Simulation summary

Sr3Ir4Ga4 (I-42m), Sn_Ga center, 1 in 12 by r²SCAN+SOC (remark: doubtful: it includes the strain energy of another functional's geometry) -> substitution energy E_sub 0.3 eV